Computed values

Q: What does DFT-r2SCAN give for an In atom (neighbours O at 2.10, 2.11, 2.17 and 2.41 Å; nearest metal Zn at 2.98 Å; 2.06 Å from the defect) with the most spin in its sphere at an O vacancy (charge +1; the missing O was bonded to 2 In and 1 Ga; nearest metals In at 2.1 Å, In at 2.2 Å, Ga at 3.0 Å, In at 3.2 Å and Ga at 3.5 Å) in amorphous InGaZnO4 (a-InGaZnO4) (remark: a learned potential made the glass; it may ionize in a larger cell; this form is never the stable one in HSE06)?
A: The net s spin on the atom (in its PAW sphere) is 0.144 electrons, the net p spin on the atom (in its PAW sphere) is 0.073 electrons and the net d spin on the atom (in its PAW sphere) is -0.002 electrons.

Q: What does ωB97X-D3(BJ) give for the gas-phase reaction NH3 + Si(OCH3)(OSiH3)3 → Si(OH)(OSiH3)3 + CH3NH2 (second reactant: a molecular model of a methoxy group; surface modeled: silica)?
A: The H-N distance (reacting bond in the first reactant) is 1.01 Å, the H-N Mayer bond order (reacting bond in the first reactant) is 1.00, the C-O distance (reacting bond in the second reactant) is 1.42 Å, the C-O Mayer bond order (reacting bond in the second reactant) is 0.87 and the Hirshfeld charge on the C in the second reactant is -0.02 e.

Task: estimate the HSE06-D3//r2SCAN+rVV10 result for HCOOH adsorbed on bare MgO(100) (coverage 0.71 per nm², reacted: split into CHO2 (on Mg) and H (on O), 1 O-H bond opened) (remark: other products may be lower).
Answer: reactive adsorption energy from the gas (negative if exothermic) -1.67 eV

Q: What does optB88-vdW//rev-vdW-DF2 give for the dissociation of Ir(cyclo[C(CHCH3)CHCHCHCH])(COD)* into Ir(COD)* and cyclo[C(CHCH3)CHCHCHCH]* on the Ir(111) surface (cod: 1,5-cyclooctadiene) (remark: the same calculation in rev-vdW-DF2 missed its lab check)?
A: The activation barrier from the adsorbed reactant is 0.34 eV.

Task: estimate the rev-vdW-DF2//r2SCAN+rVV10 result for the reaction OH(surface) + HCl(g) → Cl(surface) + H2O(g) on α-quartz SiO2(0001) terminated by 9.7 geminal silanols per nm², after OH → Cl exchange of 3.5 per nm² (lateral cell area of 1.44 nm²) (remark: not checked against measurements).
Answer: mean reaction energy (from zero up to this coverage) 0.45 eV and mean reaction energy (from 0.7 per nm² up to this coverage) 0.44 eV

Task: estimate the LAK on r2SCAN geometries result for an O atom (bonded to 2 In, 1 Ga and 1 Zn at 1.91 to 2.18 Å) in amorphous oxide with a metal composition of In:Ga:Zn = 3:2:1 (non-defective cell, melt-quench realization 2) (remark: such values missed their lab check; a learned potential made the glass).
Answer: quadrupole coupling C_Q of ¹⁷O -2.10 MHz

Task: estimate the r2SCAN+rVV10 result for the reaction O-H* + MoOF4 → O-MoF4(OH)* on amorphous HfO2 with 6.7 OH per 100 Å² of surface (lateral cell area: 1.19 nm²) (remark: one patch of a glass that a learned potential made; other bonds change too; the saddle may be that of another motion).
Answer: Bader charge of the reacting Mo atom at the transition state 3.09 e

Task: estimate the r2SCAN+rVV10 result for a surface Si atom (bonded to Cl and 2 Si, and to F of the adsorbate; 2.0 Å below the adsorbate-free surface's top heavy atom; one of 2 alike) beside reacted XeF2 (split into Xe (with no bond to the surface) and 2 × F (on Si)) on dimerized Si(100) (2×1) with a monolayer of Cl, one on each dimer atom (adsorbed at a surface density of 0.85 × 10¹⁴ per cm²) (remark: other products may be lower).
Answer: bond length Si-Cl 2.03 Å, bond length Si-Si 2.33 Å and bond length Si-F (to the adsorbate) 1.62 Å

Task: estimate the r2SCAN with HSE06 band edges result for a vanadium atom occupying a gallium lattice site in α-GaN (remark: such peaks were too low in GaN; this method missed its lab check on levels).
Answer: emission peak if radiative (electron capture at charge +2) 1.30 eV

Task: estimate the LAK on r2SCAN geometries result for an H atom (neighbours Ga at 1.66 Å (which has 4 O), Ga at 1.77 Å (4 O); nearest O at 2.62 and 2.66 Å) at an O vacancy holding one H (charge 0; as H on metal; the missing O was bonded to 3 Ga; nearest metals Ga at 1.8 Å, Ga at 1.8 Å, Ga at 2.4 Å, Ga at 3.4 Å and Ga at 3.5 Å) in amorphous In-Ga mixed oxide with a molar In-to-Ga ratio of 1:5 (remark: a learned potential made the glass; this form is never the stable one in HSE06).
Answer: net s spin on the atom (in its PAW sphere) 0.001 electrons

Task: estimate the r2SCAN+rVV10 result for a single Cu adatom on one layer of pseudomorphic Ir on Cu(111) (remark: not checked against measurements; a lower route may have been missed; probably depends on the cell's size; the program warned about an electronic state; the added element's arrangement is assumed).
Answer: hopping diffusion barrier in the easiest direction 0.335 eV

Q: What does DFT-HSE06 give for the F_O–H_i pair in zircon-type O4SiZr (minimum-energy configuration at every charge state) (remark: not checked against measurements)?
A: The relaxation volume (charge -1, Fermi level at the valence band top) is 6.5 Å³ and the relaxation volume (charge -1, Fermi level at the conduction band bottom) is 2.1 Å³.

Q: What does CCSD(T)//ωB97X-D3(BJ) give for HfCl2I⁺ formation from gas-phase HfCl3I (e⁻ + HfCl3I → HfCl2I⁺ + Cl + 2e⁻) (remark: not checked against measurements)?
A: The thermochemical threshold energy at 0 K is 12.80 eV.

Q: What does PBE0-D3(BJ)//ωB97X-D3(BJ) give for the gas-phase ion-pair formation e⁻ + NH2I → NH2⁺ + I⁻ + e⁻ (remark: not checked against measurements)?
A: The thermochemical threshold energy at 0 K is 9.93 eV.

Q: What does PBEsol on r2SCAN geometries give for vacancy-mediated silver diffusion in Si2Ta [P6222, #180] (replacing silicon, with a silicon-site vacancy as its partner) (remark: the same calculation in r2SCAN missed its lab check)?
A: The activation energy of diffusion at a fixed vacancy concentration is 0.87 eV.

Task: estimate the binary-encounter-Bethe (BEB) theory on Hartree-Fock orbitals with an ωB97M-V threshold result for gaseous Hdmap (name: 1-dimethylamino-2-propanol) (remark: not checked against measurements).
Answer: electron energy at the peak of the ionization cross section 80 eV

Task: estimate the DFT-HSE06 result for the P_Al defect in corundum (Al2O3) (minimum-energy configuration at every charge state) (remark: the supercell may bias an open shell's anisotropy; not checked against measurements).
Answer: change in formation energy at a hydrostatic volume change of -1.5% (charge -1, Fermi level at the valence band top) 250 meV, change in formation energy at a hydrostatic volume change of +1.5% (charge -1, Fermi level at the valence band top) -248 meV, change in formation energy at -2% biaxial strain in the (001) plane (charge -1, Fermi level at the valence band top) 542 meV and change in formation energy at +2% biaxial strain in the (001) plane (charge -1, Fermi level at the valence band top) -767 meV

Q: What does DFT-r2SCAN give for a single O2 molecule in an interstitial position in amorphous 3:1 In-Ga oxide (at a site beside a void where it rests at charge 0 as a triplet O2 molecule, with O bonded to In at 2.64 Å, and O bonded to In at 2.51 Å, In at 2.51 Å) (remark: a learned potential made the glass; not checked against measurements, and a related check on crystals missed; one site in one model; includes a lasting rearrangement of the glass)?
A: The transition level below conduction band (0/-2) is 0.59 eV, the transition level below conduction band (0/-1) is 0.95 eV and the transition level below conduction band (-1/-2) is 0.23 eV.

Q: What does r2SCAN+rVV10 give for a C atom (in C9H9O3Ru; bonded to 2 H and C, and to Ru of the surface) of the adsorbed product of the step Ru(dmbd)(CO)3 → C9H9O3Ru* + H* (Ru(dmbd)(CO)3 dissociates at a C-H bond of one of the diene's methyls; dmbd = 2,3-dimethylbutadiene) on bare Ru(0001) (coverage 0.99 per nm²) (remark: the product may have lower forms)?
A: The bond length C-H is 1.09 Å, the bond length C-C is 1.45 Å, the bond length C-Ru (to the surface) is 2.18 Å and the height above the adsorbate-free surface's top heavy atom is 2.2 Å.

Q: What does DFT-HSE06 give for the Sn_In–Vac_In pair in c-In2O3 (charge -1, spin 1/2, on the In site with 6 O at a mean 2.18 Å and the In site with 6 O at a mean 2.19 Å, about C1 symmetry, nucleus: In with 6 O at 2.11 to 2.24 Å, 2.23 Å from the atom with the most spin) (remark: this charge is never the stable one; the isotropic part lacks core polarization)?
A: The isotropic ¹¹⁵In hyperfine coupling a is -143 MHz and the axial ¹¹⁵In hyperfine coupling b (A∥ = a + 2b) is 0.57 MHz.

Q: What does r2SCAN+rVV10 give for one Pt atom on free-standing monolayer h-BN with a four-atom hole (one N and its three neighbours) whose 6 rim atoms are replaced by O (remark: this method missed its lab check)?
A: The binding energy (at its deepest site, against the free atom, positive if bound) is 1.04 eV, the energy relative to the free atom (at the transition state for passing through) is -0.38 eV, the energy relative to bulk Pt (at its deepest site) is 5.07 eV, the energy relative to bulk Pt (at the transition state for passing through) is 5.73 eV, the energy relative to an adatom on the pristine sheet (at its deepest site) is 0.67 eV and the energy relative to an adatom on the pristine sheet (at the transition state for passing through) is 1.33 eV.

Task: estimate the scalar-relativistic Hartree-Fock result for an isolated pair of neutral Mn and W atoms (lowest electronic state found, relative to the separate atoms) (remark: not checked against measurements).
Answer: interaction energy (0.3 Å apart) 10181.4 eV, interaction energy (0.35 Å apart) 6765.2 eV, interaction energy (0.4 Å apart) 4584.6 eV, interaction energy (0.45 Å apart) 3188.4 eV, interaction energy (0.5 Å apart) 2280.9 eV and interaction energy (0.6 Å apart) 1234.8 eV

Q: What does r2SCAN-D4//ωB97X-D3(BJ) give for the gas-phase dissociative ionization e⁻ + Si(OMe)3 → Si(OMe)2⁺ + OCH3 + 2 e⁻ (remark: not checked against measurements)?
A: The thermochemical threshold energy at 0 K is 11.16 eV.

Task: estimate the ωB97M-V//ωB97X-D3(BJ) result for gaseous ReO2Me (name: methyldioxorhenium) (remark: not checked against measurements).
Answer: adiabatic ionization energy 9.07 eV, vertical electron affinity 1.50 eV, adiabatic electron affinity 2.17 eV and anion vertical detachment energy 2.47 eV